First-principles data

* HfN in P-62m, #189, (0001) biaxial strain, ε = +3%: r²SCAN (remark: doubtful: the average over energy may be far from the value at the Fermi level itself, and can even change the other way) electronic density of states near the Fermi level (within about 0.2 eV) 0.619 states/eV per atom
* Nb3GeN in Cmcm: PBEsol electronic density of states near the Fermi level (within about 0.2 eV) 0.491 states/eV per atom
* L12 InAg3, -1.2% [110] uniaxial strain: PBEsol electronic density of states near the Fermi level (within about 0.2 eV) 0.286 states/eV per atom, mean Fermi velocity ⟨v_F⟩ 12.47 10⁵ m/s, energy difference ΔE with respect to the unstrained lattice 0.853 meV/atom, uniaxial tensile stress (negative in compression) -1.047 GPa
* BiSn3InAg3 in Pmm2, #25, at a pressure of 4.5 GPa: PBEsol electronic density of states near the Fermi level (within about 0.2 eV) 0.340 states/eV per atom
* Ru2Al3 in I4/mmm: LDA (remark: doubtful: the average over energy may be far from the value at the Fermi level itself, and can even change the other way) electronic density of states near the Fermi level (within about 0.2 eV) 0.263 states/eV per atom
* PtNiCu3Al5 in Cm: MS-PBEl electronic density of states near the Fermi level (within about 0.2 eV) 0.286 states/eV per atom
* B2 TiRu in Pm-3m, +1.5% uniaxial strain along [111], other dimensions held: LDA electronic density of states near the Fermi level (within about 0.2 eV) 0.263 states/eV per atom, mean Fermi velocity ⟨v_F⟩ 7.016 10⁵ m/s, energy difference ΔE with respect to the unstrained lattice 3.389 meV/atom, uniaxial tensile stress (negative in compression) 5.322 GPa
* SnAuSc in P63/mmc, #194: r²SCAN electronic density of states near the Fermi level (within about 0.2 eV) 0.371 states/eV per atom, total energy with respect to the P-62m structure 52.11 meV/atom